We ran r²SCAN+D3(BJ)-ATM on the (101) surface of Mg-Ti-Au compound Mg2TiAu3 (P4/mmm) (9.1 Å film) and found that its work function φ is 3.86 eV.